Relaxed structures from a DFT study of these cases:
- methoxo(methyl)bis(methylcyclopentadienyl)hafnium adsorbed on bare Pt(111)
- the reaction Hf(MeCp)2Me(OMe) → Hf(MeCp)2(OMe)* + Me* (Hf(MeCp)2Me(OMe) = methoxo(methyl)bis(methylcyclopentadienyl)hafnium) on bare Pt(111)
- the reaction Hf(MeCp)2Me(OMe) → C14H19HfO* + H* (by C-H scission; Hf(MeCp)2Me(OMe) = methoxo(methyl)bis(methylcyclopentadienyl)hafnium) on bare Pt(111)

They can include metastable forms and reference structures, such as a clean host or a free molecule. Learned potentials proposed many of the starting structures, and made any amorphous part.

A slab (C14H20HfOPt64), relaxed in r2SCAN+rVV10 with the first 32 atoms held:
100
Lattice="11.1024 0 0 -5.5512 9.615 0 0 0 30" pbc="T T F"
Pt 0 1.602 6
Pt 2.776 1.602 6
Pt 5.551 1.602 6
Pt 8.327 1.602 6
Pt -1.388 4.006 6
Pt 1.388 4.006 6
Pt 4.163 4.006 6
Pt 6.939 4.006 6
Pt -2.776 6.41 6
Pt 0 6.41 6
Pt 2.776 6.41 6
Pt 5.551 6.41 6
Pt -4.163 8.814 6
Pt -1.388 8.814 6
Pt 1.388 8.814 6
Pt 4.163 8.814 6
Pt 1.388 0.801 8.266
Pt 4.163 0.801 8.266
Pt 6.939 0.801 8.266
Pt 9.715 0.801 8.266
Pt 0 3.205 8.266
Pt 2.776 3.205 8.266
Pt 5.551 3.205 8.266
Pt 8.327 3.205 8.266
Pt -1.388 5.609 8.266
Pt 1.388 5.609 8.266
Pt 4.163 5.609 8.266
Pt 6.939 5.609 8.266
Pt -2.776 8.012 8.266
Pt 0 8.012 8.266
Pt 2.776 8.012 8.266
Pt 5.551 8.012 8.266
Pt 0 0.002 10.504
Pt 5.55 0 10.511
Pt 1.389 2.402 10.513
Pt 4.164 2.404 10.509
Pt 6.932 2.404 10.505
Pt 9.712 2.4 10.511
Pt 0 4.808 10.513
Pt 2.773 4.803 10.513
Pt 5.548 4.824 10.546
Pt 8.326 4.804 10.508
Pt -1.389 7.212 10.506
Pt 1.389 7.211 10.508
Pt 4.173 7.198 10.535
Pt 6.926 7.205 10.535
Pt -2.773 9.612 10.506
Pt 2.77 9.611 10.502
Pt -0.003 1.604 12.801
Pt 2.771 1.599 12.804
Pt 5.547 1.593 12.801
Pt 8.321 1.601 12.795
Pt -1.386 3.999 12.795
Pt 1.381 4 12.803
Pt 4.148 3.981 12.795
Pt 6.943 3.98 12.788
Pt -2.757 6.408 12.777
Pt -0.004 6.405 12.803
Pt 2.747 6.405 12.791
Pt -4.154 8.832 12.782
Pt -1.389 8.813 12.801
Pt 1.377 8.81 12.8
Pt 4.147 8.826 12.762
Pt 5.545 6.395 12.918
C 5.571 6.486 14.97
H 6.022 7.507 15.032
H 3.887 8.964 15.117
H -2.72 5.237 15.296
H 6.217 5.69 15.342
H 4.537 6.415 15.315
H -2.655 7.952 15.322
H 2.299 6.969 15.876
C 4.096 9.009 16.186
H 0.126 0.947 16.279
C -2.558 5.207 16.379
C -2.852 7.789 16.378
H -1.498 4.97 16.517
C 10.593 0.244 16.799
H 7.964 4.381 16.794
C 2.359 7.238 16.935
C -2.878 6.516 17.021
H 2.425 0.237 17.146
H 5.251 3.981 17.244
Hf 5.877 7.525 17.203
H 1.387 7.658 17.209
C 3.446 8.233 17.177
C -3.094 8.791 17.339
H 2.515 6.329 17.519
O 5.147 5.902 17.958
C 5.321 4.536 18.187
C 4.997 9.606 18.192
C -3.161 6.751 18.384
C 4.014 8.605 18.422
H 6.299 4.322 18.636
C -3.318 8.149 18.586
H 0.035 0.486 18.948
H 4.543 4.166 18.863
H -3.269 5.991 19.144
H 3.757 8.179 19.382
H -3.513 8.633 19.53

A slab (C14H20HfOPt64), relaxed in r2SCAN+rVV10 with the first 32 atoms held:
100
Lattice="11.1024 0 0 -5.5512 9.615 0 0 0 30" pbc="T T F"
Pt 0 1.602 6
Pt 2.776 1.602 6
Pt 5.551 1.602 6
Pt 8.327 1.602 6
Pt -1.388 4.006 6
Pt 1.388 4.006 6
Pt 4.163 4.006 6
Pt 6.939 4.006 6
Pt -2.776 6.41 6
Pt 0 6.41 6
Pt 2.776 6.41 6
Pt 5.551 6.41 6
Pt -4.163 8.814 6
Pt -1.388 8.814 6
Pt 1.388 8.814 6
Pt 4.163 8.814 6
Pt 1.388 0.801 8.266
Pt 4.163 0.801 8.266
Pt 6.939 0.801 8.266
Pt 9.715 0.801 8.266
Pt 0 3.205 8.266
Pt 2.776 3.205 8.266
Pt 5.551 3.205 8.266
Pt 8.327 3.205 8.266
Pt -1.388 5.609 8.266
Pt 1.388 5.609 8.266
Pt 4.163 5.609 8.266
Pt 6.939 5.609 8.266
Pt -2.776 8.012 8.266
Pt 0 8.012 8.266
Pt 2.776 8.012 8.266
Pt 5.551 8.012 8.266
Pt -0.015 0.036 10.517
Pt 2.78 0.008 10.493
Pt 5.563 0.002 10.489
Pt 8.33 0.018 10.5
Pt 1.365 2.397 10.54
Pt 4.165 2.409 10.495
Pt 6.959 2.417 10.508
Pt -0.021 4.8 10.548
Pt 2.767 4.806 10.494
Pt 5.572 4.802 10.512
Pt -4.146 7.204 10.511
Pt -1.395 7.205 10.532
Pt 1.38 7.208 10.502
Pt 4.171 7.223 10.485
Pt -1.364 2.433 10.587
Pt -2.752 4.811 10.58
Pt -4.168 8.847 12.729
Pt 2.796 1.626 12.779
Pt 5.561 1.606 12.765
Pt 8.362 1.606 12.788
Pt 1.411 4.009 12.781
Pt 4.176 4.012 12.775
Pt 6.982 4.022 12.829
Pt 0.019 6.412 12.795
Pt 2.796 6.414 12.768
Pt 5.535 6.427 12.771
Pt 1.402 8.834 12.783
Pt 4.161 8.811 12.78
Pt -1.361 8.859 12.773
Pt -2.768 6.464 12.884
Pt 0.016 1.603 13.022
Pt -1.363 4.006 13.072
H 6.298 3.184 14.743
H 0.937 6.66 14.877
C 0.142 1.343 15.055
O -2.81 6.685 15.137
H 5.541 6.031 15.212
H 10.825 0.37 15.318
H 1.172 4.01 15.281
H -4.417 7.967 15.276
H 1.191 1.399 15.355
H -2.823 8.725 15.45
H -0.431 2.136 15.533
C 6.947 3.533 15.55
Hf -1.917 4.946 15.568
H 8.394 1.845 15.719
C 0.449 6.085 15.661
C -3.413 7.836 15.69
C 0.62 4.7 15.908
H -0.638 8.614 15.937
C 7.999 2.765 16.128
C 5.524 5.573 16.212
H 4.574 5.036 16.278
C 6.651 4.622 16.398
C -0.287 6.654 16.724
H -3.483 7.723 16.778
C -0.503 8.117 16.901
H 5.525 6.364 16.962
C -0.024 4.4 17.118
C 8.35 3.383 17.338
H 0.386 8.557 17.363
C 7.557 4.561 17.478
H -1.354 8.343 17.543
H -0.027 3.437 17.599
C -0.606 5.606 17.615
H 9.061 3.017 18.057
H 7.575 5.243 18.316
H -1.137 5.714 18.549

A slab (C14H20HfOPt64), relaxed in r2SCAN+rVV10 with the first 32 atoms held:
100
Lattice="11.1024 0 0 -5.5512 9.615 0 0 0 30" pbc="T T F"
Pt 0 1.602 6
Pt 2.776 1.602 6
Pt 5.551 1.602 6
Pt 8.327 1.602 6
Pt -1.388 4.006 6
Pt 1.388 4.006 6
Pt 4.163 4.006 6
Pt 6.939 4.006 6
Pt -2.776 6.41 6
Pt 0 6.41 6
Pt 2.776 6.41 6
Pt 5.551 6.41 6
Pt -4.163 8.814 6
Pt -1.388 8.814 6
Pt 1.388 8.814 6
Pt 4.163 8.814 6
Pt 1.388 0.801 8.266
Pt 4.163 0.801 8.266
Pt 6.939 0.801 8.266
Pt 9.715 0.801 8.266
Pt 0 3.205 8.266
Pt 2.776 3.205 8.266
Pt 5.551 3.205 8.266
Pt 8.327 3.205 8.266
Pt -1.388 5.609 8.266
Pt 1.388 5.609 8.266
Pt 4.163 5.609 8.266
Pt 6.939 5.609 8.266
Pt -2.776 8.012 8.266
Pt 0 8.012 8.266
Pt 2.776 8.012 8.266
Pt 5.551 8.012 8.266
Pt 0.003 0.001 10.508
Pt 2.771 -0.001 10.506
Pt 8.327 -0.001 10.512
Pt 1.386 2.415 10.537
Pt 4.164 2.399 10.51
Pt 6.937 2.403 10.513
Pt 9.71 2.402 10.514
Pt -2.773 4.809 10.509
Pt 0.009 4.796 10.537
Pt 2.765 4.801 10.526
Pt 5.553 4.81 10.503
Pt -4.162 7.211 10.514
Pt -1.393 7.209 10.505
Pt 1.385 7.214 10.507
Pt 4.168 7.211 10.503
Pt -0.004 9.612 10.512
Pt -0.014 1.579 12.793
Pt 2.78 1.578 12.787
Pt 5.551 1.596 12.803
Pt 8.32 1.597 12.804
Pt -1.416 4.003 12.797
Pt 4.189 4.005 12.772
Pt 6.938 4.002 12.8
Pt -2.783 6.409 12.806
Pt -0.019 6.428 12.775
Pt 2.785 6.43 12.769
Pt 5.555 6.409 12.8
Pt -4.166 8.806 12.804
Pt -1.393 8.812 12.802
Pt 1.383 8.818 12.802
Pt 4.161 8.814 12.798
Pt 1.375 3.997 12.884
C 1.499 4.119 14.939
H 2.6 4.155 14.992
H 0.981 5.051 15.169
H 3.711 7.569 15.332
H 3.883 2.303 15.374
H 1.041 3.215 15.357
H 5.605 4.571 15.537
H -0.511 6.81 15.64
H 1.06 7.551 15.927
C 3.814 2.562 16.427
H 6.688 3.481 16.385
C 0.152 7.193 16.421
C 3.915 7.284 16.373
C 5.844 4.163 16.524
H 4.999 7.315 16.524
O 3.425 5.998 16.614
H -0.811 4.44 16.78
H -0.339 8.065 16.862
H 3.435 8.015 17.036
H 2.068 1.346 17.108
C 4.683 3.435 17.111
Hf 2.376 4.518 17.182
H 6.165 4.983 17.167
C 2.852 2.052 17.346
C -0.121 4.846 17.508
C 0.431 6.154 17.46
C 4.223 3.506 18.456
C 3.124 2.614 18.606
C 0.382 4.175 18.643
C 1.287 6.278 18.581
H 1.881 7.149 18.82
H 0.138 3.168 18.945
H 4.678 4.095 19.241
C 1.27 5.062 19.308
H 2.581 2.427 19.52
H 1.811 4.86 20.219

A slab (C14H20HfOPt64), relaxed in r2SCAN+rVV10 with the first 32 atoms held:
100
Lattice="11.1024 0 0 -5.5512 9.615 0 0 0 30" pbc="T T F"
Pt 0 1.602 6
Pt 2.776 1.602 6
Pt 5.551 1.602 6
Pt 8.327 1.602 6
Pt -1.388 4.006 6
Pt 1.388 4.006 6
Pt 4.163 4.006 6
Pt 6.939 4.006 6
Pt -2.776 6.41 6
Pt 0 6.41 6
Pt 2.776 6.41 6
Pt 5.551 6.41 6
Pt -4.163 8.814 6
Pt -1.388 8.814 6
Pt 1.388 8.814 6
Pt 4.163 8.814 6
Pt 1.388 0.801 8.266
Pt 4.163 0.801 8.266
Pt 6.939 0.801 8.266
Pt 9.715 0.801 8.266
Pt 0 3.205 8.266
Pt 2.776 3.205 8.266
Pt 5.551 3.205 8.266
Pt 8.327 3.205 8.266
Pt -1.388 5.609 8.266
Pt 1.388 5.609 8.266
Pt 4.163 5.609 8.266
Pt 6.939 5.609 8.266
Pt -2.776 8.012 8.266
Pt 0 8.012 8.266
Pt 2.776 8.012 8.266
Pt 5.551 8.012 8.266
Pt 2.759 0.008 10.534
Pt 5.554 0.009 10.49
Pt 8.35 0.008 10.52
Pt -1.374 2.385 10.544
Pt 4.152 2.396 10.509
Pt 6.957 2.397 10.506
Pt -2.762 4.804 10.493
Pt 0.018 4.791 10.537
Pt 2.759 4.793 10.527
Pt 5.548 4.812 10.484
Pt -4.162 7.242 10.532
Pt -1.383 7.208 10.493
Pt 1.392 7.217 10.495
Pt 4.167 7.231 10.5
Pt 0.033 0.016 10.595
Pt 1.367 2.417 10.577
Pt 2.751 1.629 12.807
Pt 5.557 1.612 12.786
Pt -1.382 4.014 12.793
Pt 4.176 4.016 12.776
Pt 6.938 4.006 12.756
Pt -2.763 6.395 12.764
Pt 0.002 6.42 12.773
Pt 2.791 6.435 12.758
Pt 5.549 6.411 12.763
Pt -1.355 8.825 12.752
Pt 1.385 8.819 12.77
Pt 4.175 8.837 12.844
Pt 8.313 1.606 12.887
Pt -0.028 1.619 13.002
Pt 1.397 4.035 12.991
Pt -4.134 8.816 12.976
C 1.525 4.218 15.031
H 7.438 3.549 15.064
H 4.878 6.911 15.083
H -3.055 7.891 15.091
C -3.757 8.733 15.062
H 3.276 0.83 15.238
Hf 9.412 1.011 15.266
H 2.577 4.254 15.321
H 1.015 5.134 15.338
C 2.316 0.419 15.528
H 1.042 3.343 15.46
H 5.935 1.098 15.607
H 1.112 8.152 15.593
H -1.136 4.134 15.714
O 2.982 8.99 15.68
C 8.026 3.055 15.831
H 2.459 7.018 15.785
C 6.117 8.505 15.836
C 5.446 7.191 15.984
H 6.196 6.407 16.127
C 2.084 8.004 16.081
C -1.745 3.375 16.183
C 1.44 0.951 16.421
C 0.328 0.026 16.596
C 6.189 1.421 16.625
C 7.555 2.02 16.675
H 4.757 7.188 16.828
H 1.558 1.892 16.938
H 5.438 2.159 16.919
H 1.948 8.023 17.17
H 6.099 0.563 17.291
C -1.376 2.527 17.252
H 10.749 0.03 17.439
C 8.616 1.697 17.554
H -0.429 2.53 17.768
H 8.584 0.925 18.311

A slab (C14H20HfOPt64), relaxed in r2SCAN+rVV10 with the first 32 atoms held:
100
Lattice="11.1024 0 0 -5.5512 9.615 0 0 0 30" pbc="T T F"
Pt 0 1.602 6
Pt 2.776 1.602 6
Pt 5.551 1.602 6
Pt 8.327 1.602 6
Pt -1.388 4.006 6
Pt 1.388 4.006 6
Pt 4.163 4.006 6
Pt 6.939 4.006 6
Pt -2.776 6.41 6
Pt 0 6.41 6
Pt 2.776 6.41 6
Pt 5.551 6.41 6
Pt -4.163 8.814 6
Pt -1.388 8.814 6
Pt 1.388 8.814 6
Pt 4.163 8.814 6
Pt 1.388 0.801 8.266
Pt 4.163 0.801 8.266
Pt 6.939 0.801 8.266
Pt 9.715 0.801 8.266
Pt 0 3.205 8.266
Pt 2.776 3.205 8.266
Pt 5.551 3.205 8.266
Pt 8.327 3.205 8.266
Pt -1.388 5.609 8.266
Pt 1.388 5.609 8.266
Pt 4.163 5.609 8.266
Pt 6.939 5.609 8.266
Pt -2.776 8.012 8.266
Pt 0 8.012 8.266
Pt 2.776 8.012 8.266
Pt 5.551 8.012 8.266
Pt -0.001 0.011 10.536
Pt 5.551 0 10.514
Pt -1.38 2.396 10.532
Pt 1.379 2.399 10.528
Pt 4.166 2.407 10.505
Pt 6.94 2.406 10.507
Pt 0.001 4.81 10.508
Pt 2.779 4.806 10.506
Pt 5.55 4.809 10.513
Pt 8.323 4.806 10.505
Pt -1.39 7.209 10.513
Pt 1.389 7.211 10.514
Pt 4.166 7.211 10.509
Pt 6.936 7.209 10.507
Pt -2.775 9.611 10.51
Pt 2.774 9.611 10.513
Pt 2.802 1.602 12.774
Pt 5.552 1.6 12.803
Pt 8.3 1.601 12.789
Pt -1.402 4.028 12.774
Pt 1.402 4.028 12.78
Pt 4.167 4.008 12.802
Pt 6.933 4.007 12.8
Pt -2.777 6.41 12.802
Pt 0 6.413 12.804
Pt 2.775 6.409 12.803
Pt 5.551 6.404 12.805
Pt -4.154 8.789 12.787
Pt -1.384 8.81 12.803
Pt 1.384 8.81 12.805
Pt 4.151 8.789 12.792
Pt -0.005 1.594 12.874
C 0.046 1.7 14.921
H 1.077 2.048 15.078
H -0.724 2.428 15.183
H -0.161 0.668 15.255
H 2.448 0.092 15.405
H 3.525 2.688 15.49
H 8.184 2.916 15.467
H 0.629 5.029 15.666
H -1.983 4.269 16.102
H 4.868 2.062 16.425
C 8.463 3.442 16.385
C 2.352 0.315 16.464
H 8.719 0.518 16.46
C 3.843 2.436 16.508
C 0.845 4.953 16.741
H 7.548 3.882 16.79
H 1.755 5.525 16.943
C 2.959 1.407 17.126
H 3.853 3.353 17.097
O 1.028 3.612 17.104
H -4.512 8.28 17.184
C 9.113 1.093 17.29
Hf 0.453 1.795 17.285
H 0.012 5.402 17.296
C 9.085 2.515 17.378
C -3.945 9.174 17.404
C 9.722 0.575 18.451
C 2.561 1.334 18.488
C -1.4 2.862 18.599
C 1.746 0.183 18.663
H 4.33 9.147 18.673
H -1.235 3.87 18.952
C 10.114 1.676 19.26
H 2.848 2.034 19.261
H -4.241 9.465 19.592
H -0.508 1.621 20.225

A slab (C14H20HfOPt64), relaxed in r2SCAN+rVV10 with the first 32 atoms held:
100
Lattice="11.1024 0 0 -5.5512 9.615 0 0 0 30" pbc="T T F"
Pt 0 1.602 6
Pt 2.776 1.602 6
Pt 5.551 1.602 6
Pt 8.327 1.602 6
Pt -1.388 4.006 6
Pt 1.388 4.006 6
Pt 4.163 4.006 6
Pt 6.939 4.006 6
Pt -2.776 6.41 6
Pt 0 6.41 6
Pt 2.776 6.41 6
Pt 5.551 6.41 6
Pt -4.163 8.814 6
Pt -1.388 8.814 6
Pt 1.388 8.814 6
Pt 4.163 8.814 6
Pt 1.388 0.801 8.266
Pt 4.163 0.801 8.266
Pt 6.939 0.801 8.266
Pt 9.715 0.801 8.266
Pt 0 3.205 8.266
Pt 2.776 3.205 8.266
Pt 5.551 3.205 8.266
Pt 8.327 3.205 8.266
Pt -1.388 5.609 8.266
Pt 1.388 5.609 8.266
Pt 4.163 5.609 8.266
Pt 6.939 5.609 8.266
Pt -2.776 8.012 8.266
Pt 0 8.012 8.266
Pt 2.776 8.012 8.266
Pt 5.551 8.012 8.266
Pt 0.002 0.004 10.508
Pt 8.328 0.005 10.504
Pt -1.387 2.403 10.514
Pt 1.387 2.398 10.508
Pt 4.162 2.406 10.513
Pt 6.94 2.402 10.509
Pt -2.774 4.805 10.505
Pt -0.004 4.804 10.503
Pt 2.774 4.806 10.511
Pt 5.552 4.808 10.514
Pt -1.389 7.224 10.527
Pt 1.389 7.211 10.504
Pt 4.164 7.215 10.512
Pt 6.935 7.213 10.51
Pt -2.763 9.609 10.543
Pt -0.013 9.613 10.534
Pt -0.005 1.606 12.806
Pt 2.761 1.626 12.794
Pt 5.562 1.627 12.793
Pt 8.329 1.609 12.804
Pt -1.39 4.003 12.802
Pt 1.385 4.006 12.797
Pt 4.162 4.012 12.802
Pt 6.936 4.007 12.805
Pt -2.792 6.39 12.774
Pt 0.008 6.388 12.77
Pt 2.779 6.412 12.794
Pt 5.546 6.41 12.803
Pt -4.189 8.818 12.792
Pt 1.41 8.819 12.771
Pt 4.163 8.818 12.802
Pt -1.396 8.828 12.892
H -1.412 7.599 14.993
C -1.288 8.695 14.951
H -0.291 9.082 15.172
H 2.192 6.385 15.265
H -3.19 6.293 15.373
H -2.116 9.267 15.382
H -1.062 4.428 15.476
H 7.19 0.784 15.641
H 2.273 8.772 15.862
H 1.662 4.881 16.034
C 1.771 5.96 16.19
C 7.545 0.073 16.392
H 8.941 3.416 16.398
C -2.902 6.351 16.42
C -1.432 4.226 16.488
O 0.53 6.543 16.46
H 8.461 0.485 16.824
H 4.899 1.25 16.886
H 2.473 6.144 17.012
H -0.596 3.872 17.093
C -2.069 5.432 17.087
Hf -0.843 7.67 17.14
H -3.997 8.168 17.122
C -3.335 7.343 17.348
C 0.966 9.45 17.451
C 5.264 0.494 17.568
C -1.942 5.888 18.429
C 1.047 8.535 18.529
C -2.766 7.037 18.597
H 1.87 7.858 18.711
C -0.967 9.611 18.701
H 3.613 0.312 19.048
H -1.37 5.396 19.204
C -0.139 8.624 19.297
H -2.902 7.59 19.513
H -0.361 8.058 20.189

A slab (C14H20HfOPt64), relaxed in r2SCAN+rVV10 with the first 32 atoms held:
100
Lattice="11.1024 0 0 -5.5512 9.615 0 0 0 30" pbc="T T F"
Pt 0 1.602 6
Pt 2.776 1.602 6
Pt 5.551 1.602 6
Pt 8.327 1.602 6
Pt -1.388 4.006 6
Pt 1.388 4.006 6
Pt 4.163 4.006 6
Pt 6.939 4.006 6
Pt -2.776 6.41 6
Pt 0 6.41 6
Pt 2.776 6.41 6
Pt 5.551 6.41 6
Pt -4.163 8.814 6
Pt -1.388 8.814 6
Pt 1.388 8.814 6
Pt 4.163 8.814 6
Pt 1.388 0.801 8.266
Pt 4.163 0.801 8.266
Pt 6.939 0.801 8.266
Pt 9.715 0.801 8.266
Pt 0 3.205 8.266
Pt 2.776 3.205 8.266
Pt 5.551 3.205 8.266
Pt 8.327 3.205 8.266
Pt -1.388 5.609 8.266
Pt 1.388 5.609 8.266
Pt 4.163 5.609 8.266
Pt 6.939 5.609 8.266
Pt -2.776 8.012 8.266
Pt 0 8.012 8.266
Pt 2.776 8.012 8.266
Pt 5.551 8.012 8.266
Pt 2.759 0.017 10.502
Pt 5.547 0.011 10.481
Pt 4.153 2.415 10.488
Pt 6.982 2.386 10.542
Pt 0.009 4.807 10.527
Pt 2.772 4.79 10.498
Pt 5.543 4.813 10.492
Pt 8.322 4.804 10.49
Pt -4.169 7.223 10.498
Pt -1.377 7.193 10.514
Pt 1.37 7.186 10.523
Pt 4.156 7.25 10.545
Pt 8.337 0.003 10.559
Pt 11.075 0.004 10.597
Pt 1.333 2.372 10.58
Pt 9.711 2.376 10.591
Pt -1.383 4.055 12.743
Pt -1.394 8.797 12.743
Pt 1.325 8.776 12.713
Pt 2.873 1.6 12.837
Pt 5.537 1.629 12.764
Pt 1.41 4.028 12.813
Pt 4.186 4.016 12.809
Pt 6.921 4.04 12.79
Pt -2.801 6.409 12.778
Pt 2.777 6.363 12.769
Pt 5.563 6.388 12.806
Pt -4.116 8.788 12.795
Pt 0.068 1.627 13.044
Pt 8.289 1.65 12.98
Pt -0.021 6.409 12.969
Pt 4.161 8.755 12.969
C 8.061 0.727 14.956
C 10.398 1.183 14.968
C 9.017 1.795 15.01
C -0.193 6.454 15.013
C 3.217 9.054 14.952
C 4.62 9.31 14.978
Hf 1.859 1.854 15.148
H -1.217 9.471 15.199
H 7.04 0.818 15.305
H -1.231 6.659 15.284
H 2.754 8.132 15.279
H -1.614 3.857 15.411
H 0.113 5.482 15.4
H 0.45 7.247 15.405
H 5.348 8.622 15.385
H 7.778 3.457 15.586
H 5.24 2.576 15.734
C 8.791 3.082 15.742
O 1.933 3.686 15.709
H 3.61 4.869 15.704
H -3.568 8.346 15.724
C 3.614 0.218 15.924
H -0.172 1.518 15.901
H 2.096 5.675 16.165
C -3.189 9.241 16.2
C 2.667 4.748 16.253
C 3.77 1.37 16.739
C 4.966 2.266 16.751
H 8.947 2.915 16.817
C 1.727 0.414 17.195
H 5.828 1.748 17.181
H 4.792 3.164 17.343
H 2.88 4.564 17.313
C 2.601 1.478 17.532
H 0.765 0.218 17.647
H 2.394 2.267 18.24

A slab (C14H20HfOPt64), relaxed in r2SCAN+rVV10 with the first 32 atoms held:
100
Lattice="11.1024 0 0 -5.5512 9.615 0 0 0 30" pbc="T T F"
Pt 0 1.602 6
Pt 2.776 1.602 6
Pt 5.551 1.602 6
Pt 8.327 1.602 6
Pt -1.388 4.006 6
Pt 1.388 4.006 6
Pt 4.163 4.006 6
Pt 6.939 4.006 6
Pt -2.776 6.41 6
Pt 0 6.41 6
Pt 2.776 6.41 6
Pt 5.551 6.41 6
Pt -4.163 8.814 6
Pt -1.388 8.814 6
Pt 1.388 8.814 6
Pt 4.163 8.814 6
Pt 1.388 0.801 8.266
Pt 4.163 0.801 8.266
Pt 6.939 0.801 8.266
Pt 9.715 0.801 8.266
Pt 0 3.205 8.266
Pt 2.776 3.205 8.266
Pt 5.551 3.205 8.266
Pt 8.327 3.205 8.266
Pt -1.388 5.609 8.266
Pt 1.388 5.609 8.266
Pt 4.163 5.609 8.266
Pt 6.939 5.609 8.266
Pt -2.776 8.012 8.266
Pt 0 8.012 8.266
Pt 2.776 8.012 8.266
Pt 5.551 8.012 8.266
Pt 0 0.013 10.537
Pt 2.775 0.019 10.547
Pt 5.553 0.002 10.498
Pt 8.328 0 10.499
Pt -1.365 2.397 10.528
Pt 4.135 2.388 10.544
Pt 6.933 2.418 10.504
Pt 0.004 4.798 10.5
Pt 2.773 4.801 10.497
Pt 5.553 4.803 10.516
Pt 8.323 4.803 10.519
Pt -4.161 7.213 10.519
Pt -1.404 7.2 10.504
Pt 1.385 7.208 10.502
Pt 4.179 7.203 10.507
Pt 1.399 2.371 10.598
Pt 5.564 1.59 12.787
Pt 8.306 1.591 12.774
Pt -1.384 4.007 12.783
Pt 1.381 4.019 12.778
Pt 4.156 3.998 12.771
Pt 6.938 3.957 12.844
Pt -2.739 6.421 12.844
Pt 0.008 6.404 12.793
Pt 2.768 6.408 12.784
Pt 5.512 6.42 12.836
Pt -4.163 8.807 12.785
Pt -1.367 8.785 12.758
Pt 1.391 8.804 12.79
Pt 4.147 8.793 12.781
Pt -0.028 1.606 12.934
Pt 2.796 1.59 13.059
H 6.94 5.59 13.69
C 3.106 1.448 15.029
C -0.132 1.551 14.971
H 0.148 0.485 15.133
H -1.846 8.918 15.203
H 1.792 4.086 15.29
H 3.504 4.432 15.314
H 6.174 7.559 15.315
H 9.967 1.696 15.368
H 0.548 2.322 15.351
H 3.731 8.858 15.402
C 3.563 0.265 15.683
C 2.71 3.917 15.871
C 3.05 2.476 16.034
C 6.208 7.925 16.337
C 3.735 8.718 16.49
H 3.141 7.819 16.679
Hf 1.434 0.689 16.829
H 2.603 4.409 16.839
H 3.22 9.564 16.95
C 3.837 0.558 17.045
H -2.834 7.423 16.972
C 5.117 8.543 17.026
C -3.798 7.845 17.211
C 3.523 1.92 17.251
H -1.308 9.489 17.775
H 0.148 4.003 17.853
O 0.654 2.022 17.982
H 3.609 2.462 18.183
C 5.573 8.858 18.321
C -4.169 8.462 18.435
C 0.579 3.286 18.56
H 1.571 3.651 18.852
H 5.003 9.38 19.075
H -3.552 8.559 19.316
H -0.054 3.258 19.453

A slab (C14H20HfOPt64), relaxed in r2SCAN+rVV10 with the first 32 atoms held:
100
Lattice="11.1024 0 0 -5.5512 9.615 0 0 0 30" pbc="T T F"
Pt 0 1.603 6
Pt 2.776 1.603 6
Pt 5.551 1.603 6
Pt 8.327 1.603 6
Pt -1.388 4.006 6
Pt 1.388 4.006 6
Pt 4.163 4.006 6
Pt 6.939 4.006 6
Pt -2.776 6.41 6
Pt 0 6.41 6
Pt 2.776 6.41 6
Pt 5.551 6.41 6
Pt -4.163 8.814 6
Pt -1.388 8.814 6
Pt 1.388 8.814 6
Pt 4.163 8.814 6
Pt 1.388 0.801 8.266
Pt 4.163 0.801 8.266
Pt 6.939 0.801 8.266
Pt 9.715 0.801 8.266
Pt 0 3.205 8.266
Pt 2.776 3.205 8.266
Pt 5.551 3.205 8.266
Pt 8.327 3.205 8.266
Pt -1.388 5.609 8.266
Pt 1.388 5.609 8.266
Pt 4.163 5.609 8.266
Pt 6.939 5.609 8.266
Pt -2.776 8.012 8.266
Pt 0 8.012 8.266
Pt 2.776 8.012 8.266
Pt 5.551 8.012 8.266
Pt -0.004 0.035 10.523
Pt 2.78 0.013 10.508
Pt 5.559 0 10.494
Pt 8.339 0.008 10.496
Pt 6.95 2.396 10.493
Pt -2.749 4.778 10.516
Pt 2.748 4.796 10.547
Pt 5.535 4.79 10.492
Pt -1.373 7.194 10.495
Pt 1.394 7.192 10.514
Pt 4.156 7.207 10.503
Pt 6.94 7.193 10.47
Pt -1.34 2.412 10.615
Pt 1.393 2.409 10.577
Pt 4.128 2.394 10.562
Pt -0.006 4.776 10.584
Pt -4.169 8.743 12.703
Pt 5.583 1.592 12.785
Pt 8.336 1.589 12.796
Pt 4.172 4.004 12.824
Pt 6.915 3.998 12.75
Pt -2.777 6.403 12.765
Pt 0.004 6.413 12.804
Pt 5.552 6.409 12.771
Pt -1.35 8.775 12.761
Pt 1.406 8.821 12.768
Pt 4.17 8.815 12.783
Pt 2.823 1.544 12.931
Pt 2.798 6.443 12.868
Pt 0.034 1.657 12.987
Pt -1.446 4.028 13.029
Pt 1.375 4.038 12.966
C 2.134 0.92 14.926
H -3.276 9.452 14.907
C 0.751 1.492 14.97
C -1.904 4.148 15.028
H 8.243 4.655 15.164
Hf 2.518 5.197 15.155
H 1.718 8.303 15.164
H -0.04 0.823 15.33
H 5.068 2.003 15.408
H 9.135 3.134 15.43
H -1.125 4.727 15.52
O 4.328 4.726 15.589
H 6.127 5.708 15.602
C 2.985 1.718 15.739
H -0.284 6.631 15.715
H 4.584 7.961 15.689
C 0.901 2.701 15.78
H 4.639 0.38 15.923
H 6.197 3.962 15.906
C 1.751 7.496 15.888
C 4.4 1.436 16.072
H 0.072 3.31 16.096
C 5.618 4.87 16.097
C 0.69 6.611 16.184
C 2.202 2.779 16.269
C 2.862 7.178 16.709
C 4.17 7.9 16.703
H 4.63 1.728 17.099
H 2.548 3.44 17.056
H 4.036 8.925 17.059
H 5.59 5.053 17.179
C 1.143 5.723 17.19
H 4.902 7.412 17.346
C 2.476 6.082 17.517
H 0.568 4.935 17.653
H 3.11 5.588 18.242
